gas-phase reaction NH3 + SiCl(OSiH3)3 → HCl + Si(NH2)(OSiH3)3, second reactant: a molecular model of a chloride; surface modeled: silica by ωB97X-D3(BJ) → entropy of activation at 298 K and 1 bar (singlet pathway, from separated reactants) -189.7 J/(mol K), ΔZPE‡ (singlet, relative to separated reactants) 15.9 kJ/mol
gas-phase silylation CoCp2 + SiH4 → Co(SiH3)Cp + CpH by ωB97X-D3(BJ) → entropy of activation at 298 K with respect to the free reactants (doublet channel, 1 bar standard state) -142.8 J/(mol K), zero-point energy of the doublet transition state relative to the separated reactants 5.0 kJ/mol
gas-phase abstraction Cu(acac)2 + OH → Cu(CH3C(O)CHC(CH2)O)(acac) + H2O, acac: acetylacetonate by ωB97X-D3(BJ) → entropy of activation at 298 K and 1 bar relative to the separated reactants on the triplet path -132.9 J/(mol K), zero-point correction to the triplet barrier height measured from the separated reactants -5.3 kJ/mol
gas-phase ligand exchange Pt(MeCp)(CH3)3 + AlCl3 → Pt(MeCp)(CH3)2Cl + Al(CH3)Cl2 by ωB97X-D3(BJ) → entropy of activation at 298 K and 1 bar (singlet pathway, from separated reactants) -197.1 J/(mol K), ΔZPE‡ (singlet, relative to separated reactants) 2.0 kJ/mol
the gas-phase silylation MoCl5 + SiHCl3 → Mo(SiCl3)Cl4 + HCl by ωB97X-D3(BJ) → entropy of activation at 298 K with respect to the free reactants (doublet channel, 1 bar standard state) -184.7 J/(mol K), zero-point energy of the doublet transition state relative to the separated reactants -4.9 kJ/mol
the gas-phase abstraction ZrCl4 + CH3 → ZrCl3 + CH3Cl by ωB97X-D3(BJ) → entropy of activation at 298 K with respect to the free reactants (doublet channel, 1 bar standard state) -116.0 J/(mol K), zero-point energy of the doublet transition state relative to the separated reactants 13.2 kJ/mol
gas-phase protolysis MoOCl4 + CH3CH(CH3)OH → MoO(CH3CH(CH3)O)Cl3 + HCl by ωB97X-D3(BJ) → entropy of activation at 298 K and 1 bar (singlet pathway, from separated reactants) -181.3 J/(mol K), ΔZPE‡ (singlet, relative to separated reactants) -9.0 kJ/mol
the gas-phase reaction MoH2Cp2 + Si(OH)2(OSiH3)2 → MoH(OSi(OH)(OSiH3)2)Cp2 + H2, second reactant: a molecular model of a geminal silanol; surface modeled: silica by ωB97X-D3(BJ) → entropy of activation at 298 K and 1 bar (singlet pathway, from separated reactants) -196.6 J/(mol K), ΔZPE‡ (singlet, relative to separated reactants) -5.9 kJ/mol